Simulation summary

Task: estimate the DFT-r2SCAN result for InLuSe<sub>2</sub> in No. 160 (under biaxial strain of +0.5% in the (0001) plane).
Answer: energy relative to the unstrained cell 0.350 meV/atom and mean in-plane stress, positive in tension 0.408 GPa

Q: What does DFT-r2SCAN give for B<sub>2</sub>PAs in No. 122 (-3% strain applied along the [110] axis)?
A: The energy relative to the unstrained cell is 13.52 meV/atom and the uniaxial stress, positive in tension is -11.73 GPa.